Computed values

crystal & symmetry & system & theory & remark & highest zone-center phonon frequency [cm⁻¹] \\
\hline
VMnGa & No. 107 & +0.75% uniaxial strain along [001] & PET-OMat-S (machine-learned potential) & without LO-TO splitting & 312 \\
RbScPH & P63mc & - & DFT (r2SCAN) & without LO-TO splitting & 1387 \\
MgCd2ZnSO3 & No. 6 & +1.6% uniaxial strain along [010], other dimensions held & hybrid DFT (HSE06) & without LO-TO splitting & 519 \\
Ta5Fe & Cmmm & - & MACE-MPA-0 (machine-learned potential) & without LO-TO splitting & 184 \\
Na2SCl4IBr & No. 79 & - & DFT (PBEsol) & without LO-TO splitting & 274 \\
NbMo2Se2Te4 & P3m1 & -4.5% biaxial strain in the (0001) plane & r2SCAN+rVV10 & without LO-TO splitting & 321 \\
MnFeAl2 & P4/mmm & +1% biaxial strain in the (100) plane & DFT (PBEsol) & without LO-TO splitting & 346 \\
ZnMgPtSb & No. 216 & - & N12 & without LO-TO splitting & 222 \\